Relaxed structures from a DFT study of a P vacancy near the interface of Al2O3 on In-terminated InP(001)

They can include metastable forms and reference structures, such as a clean host or a free molecule. Learned potentials proposed many of the starting structures, and made any amorphous part.

A periodic cell (Al58H2In56O98P47, charge -4, net moment 1 μB), relaxed in r2SCAN:
261
Lattice="11.8136 0 0 0 11.8136 0 0.3338 0.4991 31.6408" pbc="T T T"
In 0.459 0.146 0.071
O 7.932 10.861 0.08
In 9.023 3.116 0.216
In 11.465 6.328 0.215
In 2.752 3.417 0.342
In 6.111 0.051 0.436
In 2.931 9.115 1.03
In 8.922 9.25 0.999
P 4.445 4.894 1.62
P 7.399 1.833 1.711
P 1.48 1.761 1.817
P 10.264 4.71 1.775
P 7.225 7.604 1.808
P 1.327 7.455 1.867
P 10.628 10.835 1.899
P 4.536 10.702 2.036
In 5.853 3.37 3.147
In 8.935 0.369 3.258
In 11.81 3.253 3.267
In 2.983 6.099 3.323
In 8.741 6.183 3.285
In 2.946 0.406 3.39
In 5.968 9.088 3.449
In 11.839 9.15 3.359
P 4.528 1.842 4.743
P 10.302 7.637 4.731
P 10.329 1.834 4.798
P 1.482 4.67 4.796
P 7.34 4.689 4.793
P 4.396 7.646 4.822
P 1.545 10.614 4.783
P 7.474 10.67 4.766
In 5.971 0.321 6.247
In 11.824 0.285 6.22
In 3.021 3.233 6.284
In 8.889 3.296 6.332
In 5.864 6.15 6.325
In 11.79 6.191 6.25
In 8.889 9.14 6.26
In 2.986 9.167 6.311
P 1.54 1.694 7.656
P 7.427 7.639 7.726
P 1.449 7.71 7.665
P 4.52 10.622 7.733
P 10.341 10.643 7.718
P 7.387 1.798 7.771
P 10.469 4.656 7.807
P 4.329 4.778 7.827
In 3.011 0.291 9.187
In 8.917 0.335 9.232
In 5.847 3.269 9.219
In 8.965 6.177 9.196
In 5.924 9.078 9.234
In 11.799 9.125 9.18
In 0.54 3.416 9.354
In 2.443 5.988 9.37
P 10.5 1.817 10.584
P 4.363 7.538 10.561
P 1.489 10.611 10.645
P 4.316 1.871 10.726
P 7.427 4.718 10.652
P 10.511 7.536 10.726
P 7.433 10.597 10.66
In 2.36 3.427 11.895
In 0.63 5.99 11.956
In 2.988 9.079 12.035
In 11.799 0.256 12.136
In 5.939 0.367 12.054
In 9.017 3.275 12.061
In 5.868 6.154 12.101
In 8.922 9.029 12.082
P 4.487 10.58 13.447
P 7.479 1.827 13.525
P 4.323 4.594 13.453
P 10.526 4.748 13.535
P 1.449 1.732 13.636
P 7.455 7.565 13.609
P 10.301 10.55 13.614
P 1.561 7.731 13.684
In 3.026 0.234 14.884
In 5.882 3.232 14.943
In 5.983 9.169 14.92
In 8.88 0.323 15.029
In 3.033 6.132 14.99
In 11.783 3.196 15.115
In 8.972 6.05 15.068
In 11.751 9.056 15.096
P 4.645 1.498 16.404
P 4.619 7.589 16.439
P 1.393 10.749 16.392
P 1.562 4.694 16.54
P 7.271 10.76 16.457
P 7.403 4.573 16.579
P 10.37 1.659 16.66
P 10.47 7.44 16.713
In 2.941 9.098 17.413
In 8.813 9.116 17.518
In 3.031 2.938 17.598
In 6.337 6.428 17.922
In 8.795 3.005 18.117
In 0.3 0.444 18.161
In 6.024 0.368 18.381
In 0.442 6.134 18.364
O 1.496 7.906 18.375
O 7.316 8.086 18.612
O 1.512 2.022 18.772
O 7.757 1.391 19.131
O 4.412 3.282 19.145
H 9.527 4.054 19.296
O 2.66 10.109 19.315
O 8.615 10.221 19.372
O 3.373 5.963 19.669
Al 1.299 8.963 19.742
O 4.309 0.639 19.752
O 5.603 10.182 19.837
O 0.681 4.596 19.889
Al 7.124 9.277 19.911
Al 4.592 4.793 19.969
O 6.067 5.795 19.955
O 11.408 9.329 20.008
O 11.53 11.773 20.115
Al 1.1 2.917 20.209
Al 10.092 10.643 20.318
Al 3.966 10.798 20.305
Al 4.344 2.2 20.711
O 11.703 6.946 20.657
Al 7.934 1.392 20.928
O 11.39 2.457 20.984
O 6.22 2.148 21.113
Al 3.063 6.777 21.135
O 2.241 8.295 21.111
O 2.563 2.908 21.221
O 9.504 0.442 21.335
Al 0.416 5.485 21.373
O 7.143 8.208 21.386
Al 6.173 6.69 21.515
Al 10.945 8.331 21.509
O 4.727 3.993 21.571
O 9.55 9.556 21.635
O 8.499 3.037 21.691
Al 11.349 0.788 21.791
O 3.168 10.613 21.996
Al 10.23 3.236 22.108
Al 6.656 3.648 22.105
O 2.084 5.619 22.13
O 4.514 6.887 22.14
O 7.27 11.917 22.111
O 4.239 1.155 22.326
O 10.897 4.864 22.386
O 1.218 0.87 22.541
O 6.882 5.414 22.539
Al 3.04 4.046 22.575
O 9.832 7.376 22.641
Al 2.136 9.227 22.629
Al 8.437 8.551 22.68
O 0.317 9.042 22.695
Al 5.919 1.041 22.771
Al 8.918 11.479 22.987
Al 2.834 12.105 22.983
O 10.813 11.449 23.229
O 10.949 2.26 23.415
O 6.451 2.645 23.553
Al 10.218 5.996 23.633
O 1.582 3.69 23.76
O 2.855 8.074 23.797
Al 1.012 2.001 23.949
O 4.117 4.714 23.866
O 8.492 9.959 23.869
Al 3.786 6.53 23.969
O 7.571 7.674 24.021
Al 11.743 10.206 23.995
O 8.768 1.091 24.12
Al 7.192 5.984 24.231
O 1.76 10.309 24.251
O 8.894 5.155 24.403
O 6.094 0.391 24.547
O 2.761 1.204 24.529
O 11.688 6.32 24.593
Al 7.264 1.7 24.775
Al 1.15 5.061 24.874
O 5.271 6.806 24.874
Al 10.254 1.582 25.054
Al 2.372 8.949 25.263
Al 8.133 8.918 25.294
O 12.037 1.362 25.39
Al 5.001 4.533 25.389
O 6.747 4.725 25.395
O 2.585 5.913 25.394
O 10.964 9.525 25.417
O 6.313 9.525 25.574
O 9.421 7.544 25.745
Al 8.489 4.082 25.847
O 10.183 3.272 25.919
Al 11.34 7.728 25.878
Al 6.024 11.205 26.021
Al 3.653 1.368 26.057
O 4.59 2.928 26.113
Al 5.371 8.125 26.079
O 7.777 2.458 26.22
O 1.009 4.237 26.448
O 1.217 8.277 26.382
O 3.698 8.726 26.377
O 9.698 12.212 26.425
O 4.516 11.769 26.709
O 8.552 9.678 26.894
Al 10.236 10.474 26.901
Al 0.716 0.938 26.997
O 4.495 5.286 27.022
Al 11.364 3.559 27.231
Al 2.598 5.053 27.16
O 11.087 6.512 27.21
Al 9.321 6.608 27.237
O 6.56 7.407 27.23
O 12.038 11.133 27.244
O 2.358 1.414 27.298
O 8.679 4.991 27.377
O 6.892 12.043 27.358
Al 8.414 1.191 27.525
Al 2.568 8.053 27.77
Al 4.82 3.593 27.884
O 11.488 1.959 28.007
O 1.894 6.389 28.122
Al 5.583 6.268 28.284
Al 7.617 8.808 28.254
O 3.075 3.754 28.352
O 10.777 9.403 28.433
O 4.139 7.494 28.528
Al 5.361 12.101 28.529
O 4.869 2.016 28.604
O 6.227 4.536 28.578
Al 12.055 6.104 28.601
O 8.826 7.44 28.647
O 6.032 9.631 28.6
O 8.729 2.576 28.654
Al 7.979 4.145 28.835
O 11.656 4.392 28.809
Al 0.361 10.368 28.81
Al 3.043 1.895 28.944
O 1.957 9.495 28.862
O 9.191 12.021 28.963
O 3.665 11.898 29.315
Al 10.548 1.272 29.392
Al 5.148 8.493 29.589
Al 9.968 8.381 29.7
O 11.423 7.091 29.833
O 8.414 9.492 29.754
O 6.118 7.035 29.908
O 11.717 11.734 29.887
Al 2.995 10.468 29.98
Al 8.036 11.167 29.991
O 6.441 11.991 29.997
O 1.705 2.126 30.109
Al 0.556 3.477 30.196
O 8.343 4.75 30.441
O 10.891 2.482 30.729
O 4.136 9.33 30.715
H 4.189 3.095 30.881
O 1.25 4.759 31.177
O 10.347 8.489 31.442
O 2.076 10.839 31.417
In 6.939 6.124 31.636

A periodic cell (Al58H2In56O98P47, charge -4, net moment 1 μB), relaxed in r2SCAN:
261
Lattice="11.8136 0 0 0 11.8136 0 0.3338 0.4991 31.6408" pbc="T T T"
In 0.464 0.14 0.068
O 7.929 10.856 0.082
In 9.019 3.11 0.214
In 11.468 6.338 0.218
In 2.748 3.39 0.342
In 6.106 0.048 0.434
In 2.928 9.1 1.024
In 8.921 9.248 1.002
P 4.421 4.897 1.598
P 7.391 1.828 1.71
P 1.49 1.729 1.834
P 10.284 4.697 1.761
P 7.235 7.596 1.818
P 1.312 7.468 1.886
P 10.627 10.837 1.893
P 4.533 10.684 2.029
In 5.811 3.361 3.119
In 8.934 0.364 3.257
In 11.815 3.236 3.266
In 2.972 6.093 3.32
In 8.782 6.178 3.269
In 2.939 0.35 3.415
In 11.839 9.185 3.382
In 5.962 9.081 3.45
P 4.508 1.817 4.737
P 7.332 4.681 4.712
P 10.322 7.649 4.737
P 10.344 1.81 4.8
P 1.477 4.663 4.797
P 4.37 7.656 4.818
P 7.471 10.664 4.763
P 1.54 10.596 4.872
In 5.948 0.298 6.245
In 8.822 3.259 6.248
In 5.918 6.179 6.238
In 11.853 0.332 6.305
In 2.986 3.19 6.28
In 11.814 6.205 6.26
In 8.9 9.151 6.26
In 2.949 9.085 6.405
P 7.428 1.73 7.75
P 4.499 4.673 7.676
P 10.291 4.738 7.667
P 7.376 7.696 7.706
P 10.397 10.589 7.737
P 4.454 10.657 7.748
P 1.44 1.853 7.798
P 1.539 7.514 7.838
In 8.955 0.287 9.232
In 2.955 0.354 9.206
In 5.918 3.211 9.196
In 8.893 6.228 9.171
In 5.878 9.119 9.233
In 11.846 9.054 9.211
In 0.22 3.738 9.363
In 2.793 5.645 9.38
P 10.466 1.849 10.576
P 7.419 4.724 10.649
P 4.39 7.517 10.572
P 1.487 10.611 10.65
P 4.341 1.893 10.721
P 10.47 7.516 10.729
P 7.425 10.597 10.66
In 2.784 3.85 11.882
In 0.214 5.601 11.965
In 2.921 8.998 12.028
In 5.895 0.329 12.054
In 11.856 0.35 12.111
In 8.925 3.216 12.071
In 5.953 6.221 12.128
In 8.954 9.078 12.087
P 4.411 10.549 13.426
P 7.431 1.764 13.549
P 1.556 1.953 13.458
P 1.425 7.535 13.525
P 4.522 4.718 13.628
P 7.495 7.641 13.647
P 10.366 10.602 13.585
P 10.312 4.633 13.692
In 2.977 0.321 14.78
In 5.956 9.217 14.92
In 8.909 0.309 15.026
In 5.946 3.195 15.047
In 2.991 6.183 14.997
In 11.785 9.014 15.014
In 11.822 3.166 15.106
In 8.903 6.09 15.171
P 1.387 10.777 16.309
P 4.61 1.469 16.401
P 4.588 7.642 16.435
P 1.561 4.7 16.542
P 7.276 10.776 16.459
P 10.392 1.649 16.66
P 7.394 4.58 16.681
P 10.488 7.472 16.716
In 2.93 9.172 17.399
In 8.81 9.125 17.519
In 3.032 2.943 17.6
In 6.275 6.458 17.937
In 0.314 0.426 18.15
In 8.841 3.007 18.146
In 6.027 0.378 18.378
In 0.459 6.152 18.366
O 1.504 7.936 18.358
O 7.304 8.095 18.607
O 1.514 2.014 18.769
O 7.765 1.399 19.133
O 4.412 3.285 19.146
H 9.613 4.02 19.328
O 2.633 10.15 19.311
O 8.606 10.225 19.376
O 3.369 5.965 19.669
Al 1.298 8.974 19.738
O 4.316 0.645 19.754
O 5.588 10.176 19.838
O 0.686 4.596 19.884
Al 7.114 9.281 19.91
Al 4.588 4.795 19.974
O 6.055 5.808 19.966
O 11.404 9.329 20.002
O 11.529 11.772 20.105
Al 1.101 2.915 20.204
Al 10.089 10.644 20.315
Al 3.959 10.807 20.304
Al 4.346 2.204 20.713
O 11.715 6.949 20.65
Al 7.937 1.394 20.929
O 11.396 2.455 20.987
O 6.222 2.151 21.115
Al 3.062 6.782 21.135
O 2.25 8.307 21.1
O 2.563 2.91 21.219
O 9.507 0.443 21.333
Al 0.418 5.483 21.368
O 7.142 8.212 21.387
Al 6.17 6.696 21.525
Al 10.947 8.331 21.504
O 4.726 3.993 21.574
O 9.553 9.558 21.635
O 8.501 3.039 21.693
Al 11.354 0.784 21.784
O 3.168 10.618 21.995
Al 10.234 3.236 22.108
Al 6.659 3.65 22.108
O 2.084 5.621 22.128
O 4.51 6.889 22.145
O 7.272 11.919 22.11
O 4.24 1.159 22.328
O 10.897 4.866 22.381
O 1.22 0.871 22.54
O 6.88 5.416 22.543
Al 3.038 4.047 22.574
O 9.835 7.375 22.635
Al 2.139 9.23 22.626
Al 8.44 8.553 22.678
O 0.32 9.043 22.688
Al 5.92 1.043 22.77
Al 8.922 11.48 22.985
Al 2.835 12.109 22.983
O 10.816 11.45 23.224
O 10.95 2.266 23.419
O 6.452 2.646 23.555
Al 10.218 5.996 23.631
O 1.583 3.691 23.759
O 2.853 8.074 23.794
Al 1.009 2.003 23.947
O 4.116 4.713 23.867
O 8.496 9.96 23.867
Al 3.787 6.531 23.971
O 7.577 7.675 24.019
Al 11.745 10.205 23.991
O 8.771 1.091 24.12
Al 7.187 5.987 24.235
O 1.76 10.309 24.249
O 8.894 5.156 24.404
O 6.096 0.39 24.545
O 2.76 1.204 24.53
O 11.687 6.319 24.592
Al 7.267 1.699 24.775
Al 1.151 5.062 24.874
O 5.276 6.812 24.869
Al 10.255 1.585 25.056
Al 2.371 8.948 25.26
Al 8.136 8.919 25.292
O 12.038 1.362 25.391
Al 5.003 4.521 25.387
O 6.747 4.724 25.395
O 2.586 5.915 25.394
O 10.966 9.525 25.414
O 6.317 9.525 25.573
O 9.424 7.544 25.745
Al 8.49 4.082 25.847
O 10.184 3.274 25.922
Al 11.34 7.727 25.877
Al 6.026 11.204 26.019
Al 3.653 1.363 26.058
O 4.592 2.92 26.113
Al 5.372 8.127 26.078
O 7.78 2.458 26.219
O 1.012 4.236 26.448
O 1.218 8.275 26.379
O 3.698 8.726 26.372
O 9.699 12.213 26.426
O 4.517 11.764 26.708
O 8.554 9.677 26.893
Al 10.238 10.473 26.899
Al 0.717 0.938 26.997
O 4.497 5.279 27.016
Al 11.366 3.559 27.232
Al 2.6 5.05 27.161
O 11.089 6.51 27.21
Al 9.323 6.607 27.235
O 6.563 7.405 27.227
O 12.039 11.132 27.242
O 2.359 1.411 27.3
O 8.679 4.991 27.377
O 6.893 12.042 27.356
Al 8.414 1.191 27.525
Al 2.57 8.05 27.765
Al 4.822 3.589 27.884
O 11.49 1.959 28.008
O 1.897 6.387 28.12
Al 5.587 6.264 28.279
Al 7.619 8.807 28.252
O 3.078 3.751 28.355
O 10.778 9.402 28.431
O 4.143 7.489 28.52
Al 5.363 12.096 28.527
O 4.871 2.012 28.603
O 6.228 4.533 28.577
Al 12.058 6.103 28.601
O 8.829 7.438 28.646
O 6.032 9.629 28.595
O 8.727 2.575 28.654
Al 7.979 4.144 28.835
O 11.658 4.392 28.81
Al 0.363 10.365 28.807
Al 3.046 1.891 28.946
O 1.959 9.492 28.856
O 9.19 12.02 28.964
O 3.667 11.893 29.314
Al 10.55 1.268 29.392
Al 5.15 8.489 29.583
Al 9.969 8.381 29.698
O 11.433 7.096 29.833
O 8.414 9.491 29.751
O 6.121 7.032 29.904
O 11.718 11.73 29.885
Al 2.996 10.463 29.976
Al 8.037 11.165 29.993
O 6.442 11.986 29.996
O 1.704 2.119 30.109
Al 0.555 3.471 30.195
O 8.342 4.75 30.441
O 10.89 2.477 30.728
O 4.135 9.322 30.709
H 4.191 3.048 30.9
O 1.257 4.742 31.18
O 10.34 8.483 31.442
O 2.075 10.828 31.412
In 6.938 6.124 31.636

A periodic cell (Al58H2In56O98P47, charge -3), relaxed in r2SCAN:
261
Lattice="11.8136 0 0 0 11.8136 0 0.3338 0.4991 31.6408" pbc="T T T"
In 6.45 5.732 0.022
In 0.504 0.126 0.11
O 7.905 10.842 0.112
In 8.986 3.07 0.175
In 11.489 6.327 0.186
In 2.764 3.323 0.265
In 6.077 0.036 0.447
In 2.938 9.081 1.02
In 8.934 9.238 0.964
P 4.507 4.781 1.546
P 7.411 1.786 1.706
P 10.301 4.654 1.7
P 1.546 1.713 1.84
P 7.315 7.493 1.78
P 1.35 7.416 1.856
P 10.652 10.796 1.885
P 4.552 10.635 2.04
In 8.97 0.326 3.249
In 11.83 3.203 3.238
In 5.878 3.286 3.159
In 3.047 6.072 3.268
In 8.858 6.095 3.281
In 2.967 0.306 3.431
In 5.969 8.994 3.41
In 0.06 9.134 3.367
P 4.545 1.763 4.739
P 1.545 4.621 4.725
P 7.377 4.639 4.718
P 10.364 7.6 4.72
P 7.507 10.574 4.699
P 10.379 1.774 4.782
P 4.411 7.592 4.806
P 1.563 10.545 4.858
In 5.993 0.217 6.219
In 11.877 6.153 6.23
In 8.935 9.098 6.248
In 0.069 0.288 6.297
In 3.015 3.15 6.269
In 8.865 3.208 6.258
In 5.96 6.128 6.252
In 2.975 9.039 6.395
P 10.345 4.699 7.643
P 7.459 1.666 7.722
P 4.524 4.628 7.664
P 7.41 7.657 7.697
P 10.421 10.546 7.717
P 4.487 10.606 7.726
P 1.467 1.814 7.775
P 1.575 7.463 7.82
In 8.984 0.241 9.229
In 2.984 0.315 9.187
In 5.946 3.156 9.177
In 8.935 6.183 9.156
In 11.876 9.01 9.195
In 5.906 9.078 9.233
In 0.257 3.699 9.371
In 2.825 5.597 9.39
P 10.488 1.814 10.56
P 7.445 4.682 10.619
P 4.411 7.481 10.559
P 1.511 10.575 10.626
P 4.362 1.857 10.703
P 10.5 7.478 10.716
P 7.447 10.561 10.652
In 2.793 3.809 11.893
In 5.915 0.297 12.048
In 0.245 5.59 11.99
In 2.945 8.97 12.019
In 11.877 0.314 12.098
In 8.945 3.181 12.059
In 5.978 6.181 12.111
In 8.977 9.041 12.081
P 4.427 10.524 13.418
P 7.443 1.742 13.538
P 1.567 1.92 13.451
P 1.446 7.522 13.527
P 4.538 4.692 13.617
P 7.508 7.609 13.632
P 10.383 10.574 13.571
P 10.324 4.607 13.679
In 2.997 0.296 14.778
In 5.972 9.19 14.913
In 8.919 0.281 15.014
In 5.956 3.169 15.047
In 3.011 6.161 14.995
In 11.796 8.996 15.016
In 11.831 3.142 15.1
In 8.917 6.067 15.164
P 1.4 10.762 16.302
P 4.614 1.452 16.407
P 4.598 7.624 16.434
P 7.281 10.76 16.448
P 1.57 4.681 16.532
P 10.393 1.628 16.647
P 7.403 4.565 16.672
P 10.493 7.455 16.711
In 2.939 9.157 17.402
In 8.811 9.11 17.516
In 3.032 2.926 17.606
In 6.287 6.442 17.936
In 0.322 0.418 18.137
In 8.841 2.984 18.139
In 6.023 0.357 18.387
In 0.473 6.14 18.356
O 1.499 7.933 18.353
O 7.303 8.088 18.606
O 1.5 2.014 18.775
O 7.747 1.396 19.139
O 4.404 3.292 19.15
H 9.617 3.986 19.325
O 2.626 10.152 19.303
O 8.593 10.228 19.363
O 3.347 5.969 19.666
Al 1.285 8.975 19.729
O 4.305 0.656 19.762
O 5.583 10.194 19.821
O 0.664 4.597 19.887
Al 7.105 9.282 19.901
Al 4.571 4.804 19.975
O 6.041 5.812 19.968
O 11.392 9.336 19.991
O 11.513 11.778 20.09
Al 1.087 2.918 20.21
Al 10.071 10.646 20.303
Al 3.945 10.818 20.301
Al 4.337 2.214 20.72
O 11.706 6.96 20.65
Al 7.92 1.41 20.935
O 11.388 2.459 21.014
O 6.21 2.169 21.126
Al 3.042 6.791 21.13
O 2.238 8.32 21.096
O 2.551 2.919 21.221
O 9.492 0.453 21.328
Al 0.399 5.492 21.367
O 7.124 8.225 21.386
Al 6.155 6.707 21.523
Al 10.933 8.339 21.498
O 4.71 4.009 21.578
O 9.54 9.559 21.621
O 8.488 3.052 21.703
Al 11.346 0.774 21.757
O 3.148 10.64 21.99
Al 10.219 3.246 22.125
Al 6.649 3.67 22.113
O 2.066 5.633 22.129
O 4.492 6.899 22.139
O 7.262 11.949 22.134
O 4.227 1.179 22.344
O 10.877 4.882 22.384
O 1.197 0.891 22.549
Al 3.024 4.06 22.573
O 6.871 5.436 22.553
O 9.818 7.388 22.639
Al 2.124 9.247 22.616
Al 8.427 8.57 22.674
O 0.305 9.058 22.682
Al 5.907 1.07 22.79
Al 8.913 11.513 22.993
Al 2.816 12.129 22.989
O 10.807 11.473 23.21
O 10.924 2.326 23.472
O 6.442 2.676 23.569
Al 10.196 6.007 23.632
O 1.569 3.709 23.762
O 2.84 8.094 23.787
Al 0.969 2.03 23.947
O 4.099 4.731 23.869
O 8.494 9.984 23.86
Al 3.772 6.55 23.959
O 7.565 7.704 24.026
Al 11.731 10.225 23.977
O 8.767 1.107 24.149
Al 7.169 6.015 24.245
O 1.743 10.326 24.246
O 8.878 5.191 24.447
O 2.741 1.21 24.544
O 6.088 0.428 24.573
O 11.662 6.344 24.595
Al 7.264 1.733 24.787
Al 1.13 5.086 24.862
O 5.264 6.842 24.853
Al 10.229 1.638 25.098
Al 2.353 8.963 25.251
Al 8.129 8.955 25.287
O 12.016 1.409 25.412
Al 4.984 4.533 25.382
O 6.723 4.761 25.419
O 2.56 5.943 25.382
O 10.949 9.56 25.409
O 6.313 9.564 25.576
O 9.401 7.589 25.766
Al 8.454 4.128 25.903
Al 11.315 7.754 25.874
O 10.15 3.317 25.992
Al 5.364 8.161 26.048
Al 6.037 11.242 26.046
Al 3.648 1.377 26.059
O 4.569 2.944 26.124
O 7.763 2.494 26.235
O 0.997 4.264 26.447
O 1.197 8.304 26.383
O 3.685 8.739 26.366
O 9.683 0.462 26.486
O 4.523 11.794 26.735
O 8.543 9.728 26.889
Al 10.226 10.517 26.882
Al 0.718 0.963 26.996
O 4.46 5.31 27
Al 2.579 5.074 27.14
Al 11.373 3.579 27.25
O 11.059 6.523 27.204
Al 9.293 6.641 27.246
O 6.525 7.449 27.235
O 12.033 11.16 27.239
O 2.357 1.426 27.31
O 8.602 5.05 27.443
O 6.898 12.079 27.398
Al 8.382 1.287 27.592
Al 2.559 8.072 27.752
Al 4.78 3.626 27.889
O 11.501 1.978 28.04
O 1.887 6.411 28.107
Al 7.618 8.866 28.247
Al 5.523 6.318 28.263
O 3.041 3.779 28.36
O 10.776 9.423 28.412
O 4.119 7.526 28.539
Al 5.361 12.137 28.539
O 4.859 2.05 28.612
O 6.121 4.618 28.639
Al 12.05 6.124 28.575
O 6.033 9.68 28.597
O 8.504 2.677 28.745
O 8.807 7.481 28.658
O 11.647 4.418 28.825
Al 0.381 10.355 28.777
Al 3.04 1.906 28.949
Al 7.849 4.258 28.921
O 1.972 9.509 28.855
O 9.201 12.134 29.037
O 3.663 11.926 29.334
Al 10.661 1.211 29.434
Al 5.141 8.545 29.565
Al 9.973 8.412 29.681
O 8.435 9.555 29.739
O 11.435 7.112 29.813
O 6.104 7.092 29.916
O 11.782 11.694 29.904
Al 2.996 10.489 29.982
Al 8.04 11.221 30.009
O 6.433 12.016 30.018
O 1.703 2.131 30.128
Al 0.556 3.487 30.192
O 8.109 4.845 30.611
O 10.891 2.485 30.722
O 4.146 9.356 30.711
H 4.228 2.991 30.853
O 1.285 4.74 31.182
O 10.356 8.483 31.422
O 2.096 10.825 31.438
